{"compound": "trigonal Ca1 Mg5 P4", "space_group": "P-3m1", "method": "r²SCAN shifted to the HSE06 gap", "long-wavelength limit of the optical refractive index n∞": 2.75, "high-frequency dielectric constant": 7.58, "n at 589 nm": 3.04, "birefringence in the long-wavelength limit": 0.075, "birefringence at a wavelength of 589 nm": 0.131, "direct absorption edge (α = 1 μm⁻¹) [eV]": 2.86}
{"compound": "monoclinic Co1 Li8 N3", "space_group": "C2/m", "method": "r²SCAN shifted to the HSE06 gap", "long-wavelength limit of the optical refractive index n∞": 2.49, "high-frequency dielectric constant": 6.18, "n at 589 nm": 2.81, "birefringence in the long-wavelength limit": 0.340, "birefringence at a wavelength of 589 nm": 0.315, "direct absorption edge (α = 1 μm⁻¹) [eV]": 1.49}
{"compound": "C18H16FNO", "space_group": "P21", "method": "r²SCAN+rVV10 shifted to the HSE06 gap", "long-wavelength limit of the optical refractive index n∞": 1.79, "high-frequency dielectric constant": 3.20, "n at 589 nm": 1.85, "birefringence in the long-wavelength limit": 0.240, "birefringence at a wavelength of 589 nm": 0.292, "Abbe number Vd": 19}
{"compound": "BaOs2O6", "space_group": "P-31m", "method": "r²SCAN shifted to the HSE06 gap", "long-wavelength limit of the optical refractive index n∞": 2.42, "high-frequency dielectric constant": 5.86, "n at 589 nm": 2.81, "birefringence in the long-wavelength limit": 0.548, "birefringence at a wavelength of 589 nm": 0.908, "direct absorption edge (α = 1 μm⁻¹) [eV]": 2.51}
{"compound": "orthorhombic Ba1 Mg1 O8 V2 Zn1", "space_group": "Iba2", "method": "r²SCAN shifted to the HSE06 gap", "long-wavelength limit of the optical refractive index n∞": 2.02, "high-frequency dielectric constant": 4.09, "n at 589 nm": 2.07, "birefringence in the long-wavelength limit": 0.035, "birefringence at a wavelength of 589 nm": 0.038, "Abbe number Vd": 28}
{"compound": "tetragonal Ba2 Cl1 In1 O3", "space_group": "P4/nmm", "method": "r²SCAN shifted to the HSE06 gap", "long-wavelength limit of the optical refractive index n∞": 1.92, "high-frequency dielectric constant": 3.67, "n at 589 nm": 1.95, "birefringence in the long-wavelength limit": 0.003, "birefringence at a wavelength of 589 nm": 0.002, "Abbe number Vd": 32}
{"compound": "triclinic C16H11Cl4CsO6", "space_group": "P-1", "method": "r²SCAN+rVV10 shifted to the HSE06 gap", "long-wavelength limit of the optical refractive index n∞": 1.72, "high-frequency dielectric constant": 2.95, "n at 589 nm": 1.75, "birefringence in the long-wavelength limit": 0.367, "birefringence at a wavelength of 589 nm": 0.407, "Abbe number Vd": 26}
{"compound": "RbLiYCl5", "space_group": "C2/c", "method": "r²SCAN+rVV10 shifted to the HSE06 gap", "long-wavelength limit of the optical refractive index n∞": 1.64, "high-frequency dielectric constant": 2.68, "n at 589 nm": 1.66, "birefringence in the long-wavelength limit": 0.020, "birefringence at a wavelength of 589 nm": 0.021, "Abbe number Vd": 43}
{"compound": "rhombohedral Nd1 Rb1 S1 Se1", "space_group": "R3m", "method": "r²SCAN+rVV10 shifted to the HSE06 gap", "long-wavelength limit of the optical refractive index n∞": 2.22, "high-frequency dielectric constant": 4.93, "n at 589 nm": 2.35, "birefringence in the long-wavelength limit": 0.114, "birefringence at a wavelength of 589 nm": 0.155, "Abbe number Vd": 11}
{"compound": "orthorhombic Br5 Cl1 Mo1 Rb2", "space_group": "Fmm2", "method": "r²SCAN+U+rVV10 shifted to the HSE06 gap", "long-wavelength limit of the optical refractive index n∞": 2.06, "high-frequency dielectric constant": 4.23, "n at 589 nm": 2.11, "birefringence in the long-wavelength limit": 0.181, "birefringence at a wavelength of 589 nm": 0.160, "direct absorption edge (α = 1 μm⁻¹) [eV]": 1.48}
{"compound": "K2RaIrO4", "space_group": "I-4m2", "method": "r²SCAN shifted to the HSE06 gap", "long-wavelength limit of the optical refractive index n∞": 2.00, "high-frequency dielectric constant": 4.02, "n at 589 nm": 2.12, "birefringence in the long-wavelength limit": 0.283, "birefringence at a wavelength of 589 nm": 0.341, "direct absorption edge (α = 1 μm⁻¹) [eV]": 2.35}
{"compound": "tetragonal K4 O5 Tc1", "space_group": "I4", "method": "r²SCAN shifted to the HSE06 gap", "long-wavelength limit of the optical refractive index n∞": 1.86, "high-frequency dielectric constant": 3.45, "n at 589 nm": 2.01, "birefringence in the long-wavelength limit": 0.153, "birefringence at a wavelength of 589 nm": 0.281, "direct absorption edge (α = 1 μm⁻¹) [eV]": 2.33}